At the MACE-MPA-0 (machine-learned potential) level, Pb3 Se4 Sn1 (Pm-3m) (remark: doubtful: the cell and its end members may not have kept one structure) shows a ΔH_mix relative to PbSe (Fm-3m) and SnSe (Fm-3m) of 4.227 meV atom⁻¹.
According to TPSS, Pb1 Se4 Sn3 (Pm-3m) has a ΔH_mix relative to PbSe (Fm-3m) and SnSe (Fm-3m) of 5.471 meV atom⁻¹.